Computed values

formula	space group	case	experiment	theory	remark	result
rhombohedral TaTi₂Hf₂N₅	R3m, rhombohedral	-	-	SevenNet-0 (machine-learned potential)	-	Hill-averaged shear modulus G_H 89.46 GPa; E_Hill 242.8 GPa; c11 391.8 GPa; c12 204.0 GPa; c13 250.6 GPa; c33 354.1 GPa
monoclinic Y₃Sc₄N₇	Cm, monoclinic	-	-	PET-OMat-S (machine-learned potential)	-	Hill-averaged shear modulus G_H 129.3 GPa; E_Hill 309.6 GPa
tetragonal TiHf₂N₂O	I4/mmm, tetragonal	-	-	SevenNet-l3i5 (machine-learned potential)	-	Hill-averaged shear modulus G_H 83.50 GPa; E_Hill 224.9 GPa; c11 325.7 GPa; c12 209.6 GPa; c13 156.9 GPa; c33 525.0 GPa
trigonal In₂PAs	P3m1, trigonal	-	-	PET-OMat-S (machine-learned potential)	-	Hill-averaged shear modulus G_H 28.53 GPa; E_Hill 72.47 GPa; c11 96.00 GPa; c12 33.17 GPa; c13 27.53 GPa; c33 104.1 GPa
monoclinic In₂GeSiO₇	C2/m, monoclinic	C2/m ordered phase, 100% dissimilar pairs	-	MACE-MPA-0 (machine-learned potential)	-	Hill-averaged shear modulus G_H 50.65 GPa; E_Hill 134.2 GPa; ω_max(Γ) of the simulation cell 1005 cm-1; energy difference ΔE with respect to the Cm ordered configuration -0.038 meV atom⁻¹; Poisson's ratio (Voigt–Reuss–Hill average) 0.325; longitudinal wave speed c_L in a polycrystal 6.148 km s⁻¹
monoclinic Nb₂MgO₆	P2/c, monoclinic	-	-	SevenNet-0+D3(BJ) (machine-learned potential)	-	Hill-averaged shear modulus G_H 46.20 GPa; E_Hill 118.5 GPa; energy difference ΔE with respect to the Pbcn ordered configuration 77.92 meV atom⁻¹; Poisson's ratio (Voigt–Reuss–Hill average) 0.282; longitudinal wave speed c_L in a polycrystal 5.619 km s⁻¹; transverse sound velocity v_t of the polycrystalline aggregate 3.095 km s⁻¹
orthorhombic NiPdPtFe	Pmmm, orthorhombic	-	-	EAM (force field)	-	Hill-averaged shear modulus G_H 52.17 GPa; E_Hill 143.6 GPa; Poisson's ratio (Voigt–Reuss–Hill average) 0.377; longitudinal wave speed c_L in a polycrystal 4.431 km s⁻¹; transverse sound velocity v_t of the polycrystalline aggregate 1.972 km s⁻¹; elastic Debye temperature θ_D 282.7 K
orthorhombic MoW₂TaC₄	Amm2, orthorhombic	-	-	PET-OMat-S (machine-learned potential)	-	Hill-averaged shear modulus G_H 225.5 GPa; E_Hill 554.9 GPa; Poisson's ratio (Voigt–Reuss–Hill average) 0.230; longitudinal wave speed c_L in a polycrystal 6.938 km s⁻¹; transverse sound velocity v_t of the polycrystalline aggregate 4.107 km s⁻¹; elastic Debye temperature θ_D 613.6 K
monoclinic Ga₂NiS₂Se₂	C2, monoclinic	-	-	SevenNet-l3i5 (machine-learned potential)	-	Hill-averaged shear modulus G_H 17.46 GPa; E_Hill 45.39 GPa; Poisson's ratio (Voigt–Reuss–Hill average) 0.300; longitudinal wave speed c_L in a polycrystal 3.697 km s⁻¹; transverse sound velocity v_t of the polycrystalline aggregate 1.976 km s⁻¹; elastic Debye temperature θ_D 233.5 K
Sn2SSe	R-3m	-	-	SevenNet-0 (machine-learned potential)	-	Hill-averaged shear modulus G_H 19.18 GPa; E_Hill 51.15 GPa; c11 75.55 GPa; c12 34.22 GPa; c13 44.14 GPa; c33 64.41 GPa
cubic SnLiMg	F4̄3m, cubic	-	-	PET-OMat-S (machine-learned potential)	-	Hill-averaged shear modulus G_H 12.08 GPa; E_Hill 33.15 GPa; c11 60.18 GPa; c12 34.94 GPa; c44 11.73 GPa; Poisson's ratio (Voigt–Reuss–Hill average) 0.372
rhombohedral Al₂SeS	R3m, rhombohedral	-	-	PET-OMAD-S+D3(BJ) (machine-learned potential)	-	Hill-averaged shear modulus G_H 23.78 GPa; E_Hill 59.09 GPa; c11 103.8 GPa; c12 32.18 GPa; c13 12.39 GPa; c33 50.75 GPa
cubic YHg	Pm3̄m, cubic	-	-	MACE-MPA-0 (machine-learned potential)	-	Hill-averaged shear modulus G_H 23.63 GPa; E_Hill 62.99 GPa; c11 83.22 GPa; c12 52.51 GPa; c44 31.56 GPa; Poisson's ratio (Voigt–Reuss–Hill average) 0.333
luzonite Ga₃AlAs₄	-	-	-	PBE	-	Hill-averaged shear modulus G_H 40.63 GPa; E_Hill 100.3 GPa; c11 101.4 GPa; c12 43.76 GPa; c44 51.16 GPa
hexagonal ZrWN₂	P6₃/mmc, hexagonal	-	-	PET-OMat-S (machine-learned potential)	-	Hill-averaged shear modulus G_H 179.3 GPa; E_Hill 446.9 GPa; c11 485.7 GPa; c12 170.7 GPa; c13 179.9 GPa; c33 633.0 GPa
Pt2Ni2GeSi3	Pm	-	-	PET-OMat-S (machine-learned potential)	-	Hill-averaged shear modulus G_H 64.16 GPa; E_Hill 169.8 GPa
orthorhombic AlGa₂SbAs₂	Imm2, orthorhombic	-	-	MACE-MPA-0 (machine-learned potential)	-	Hill-averaged shear modulus G_H 28.40 GPa; E_Hill 73.07 GPa
simple cubic Ge	Pm3̄m, cubic	-	Ge (Fd-3m): shear modulus = 54.8 GPa, Young's modulus = 131.1 GPa (298 K)	rSCAN	doubtful: the k-mesh, or the interpolation on it, may be too coarse	Hill-averaged shear modulus G_H 31.70 GPa; E_Hill 83.75 GPa; c11 174.5 GPa; c12 29.74 GPa
In4P2AsSb	P-4m2	-	-	PBEsol	-	Hill-averaged shear modulus G_H 26.00 GPa; E_Hill 67.58 GPa; c11 95.41 GPa; c12 29.34 GPa; c13 44.38 GPa; c33 79.55 GPa
trigonal Zn₆Cd₂S₇Se	P3m1, trigonal	-	-	PET-OMAD-S (machine-learned potential)	-	Hill-averaged shear modulus G_H 26.90 GPa; E_Hill 71.41 GPa; c11 105.3 GPa; c12 52.54 GPa; c13 43.68 GPa; c33 130.8 GPa
tetragonal LaCa₂GeP	P4mm, tetragonal	-	-	SevenNet-0 (machine-learned potential)	doubtful: it relaxed to a cell whose proportions differ from the given one's by over 8%	Hill-averaged shear modulus G_H 7.79 GPa; E_Hill 21.65 GPa; c11 50.49 GPa; c12 17.96 GPa; c13 24.72 GPa; c33 63.48 GPa
cubic SnMg₄SiO₈	F4̄3m, cubic	-	-	SevenNet-0 (machine-learned potential)	-	Hill-averaged shear modulus G_H 71.35 GPa; E_Hill 183.6 GPa; c11 215.6 GPa; c12 107.7 GPa; c44 85.99 GPa; Poisson's ratio (Voigt–Reuss–Hill average) 0.287
orthorhombic Nb₂Ba₂O₇	Cmc2₁, orthorhombic	-	-	SevenNet-l3i5 (machine-learned potential)	-	Hill-averaged shear modulus G_H 26.07 GPa; E_Hill 65.75 GPa; Poisson's ratio (Voigt–Reuss–Hill average) 0.261; longitudinal wave speed c_L in a polycrystal 3.858 km s⁻¹; transverse sound velocity v_t of the polycrystalline aggregate 2.194 km s⁻¹; elastic Debye temperature θ_D 288.4 K
rhombohedral Ga₅P₄As	R3m, rhombohedral	-	-	GFN1-xTB (tight binding)	-	Hill-averaged shear modulus G_H 37.03 GPa; E_Hill 93.68 GPa; c11 121.6 GPa; c12 43.19 GPa; c13 34.51 GPa; c33 130.4 GPa
cubic ZrO2	Fm-3m	-	Young's modulus = 210 GPa (cubic), C11 = 410 GPa (cubic, single crystal, Y2O3-stabilised, 4-20 wt% Y2O3), C12 = 110 GPa (cubic, single crystal), C44 = 60 GPa (cubic, single crystal, Y2O3-stabilised, 4-20 wt% Y2O3); ZrO2 (baddeleyite, P21/c): shear modulus = 97 GPa	r2SCAN	-	Hill-averaged shear modulus G_H 114.0 GPa; E_Hill 297.9 GPa; c11 555.4 GPa; c12 108.0 GPa; c44 69.96 GPa
orthorhombic VHfSi₄	Amm2, orthorhombic	-	-	SevenNet-0 (machine-learned potential)	-	Hill-averaged shear modulus G_H 32.14 GPa; E_Hill 89.47 GPa
rhombohedral Zr₃Ge₃N₈	R3, rhombohedral	-	-	PET-OMat-S (machine-learned potential)	-	Hill-averaged shear modulus G_H 52.08 GPa; E_Hill 135.9 GPa; c11 154.7 GPa; c12 70.90 GPa; c13 86.26 GPa; c33 301.0 GPa
SnCsI₂Br perovskite	P4/mmm, tetragonal	-	-	PET-MAD-S 1.6 (machine-learned potential)	-	Hill-averaged shear modulus G_H 8.55 GPa; E_Hill 22.01 GPa; c11 39.27 GPa; c12 4.02 GPa; c13 6.85 GPa; c33 41.76 GPa
rocksalt GeS	-	-	-	LDA	-	Hill-averaged shear modulus G_H 57.82 GPa; E_Hill 139.1 GPa; c11 216.2 GPa; c12 8.75 GPa; c44 38.27 GPa; Poisson's ratio (Voigt–Reuss–Hill average) 0.203
InGa2N3	P3m1	-	-	PET-OMat-S (machine-learned potential)	-	Hill-averaged shear modulus G_H 79.95 GPa; E_Hill 202.7 GPa; c11 256.1 GPa; c12 91.18 GPa; c13 77.18 GPa; c33 305.4 GPa
CdMn2ZnTe4	Cm	-	-	MACE-MPA-0 (machine-learned potential)	-	Hill-averaged shear modulus G_H 13.31 GPa; E_Hill 35.83 GPa
rhombohedral AlY₄N₅	R3̄m, rhombohedral	-	-	SevenNet-l3i5 (machine-learned potential)	-	Hill-averaged shear modulus G_H 75.97 GPa; E_Hill 197.9 GPa; c11 267.4 GPa; c12 138.6 GPa; c13 94.13 GPa; c33 313.3 GPa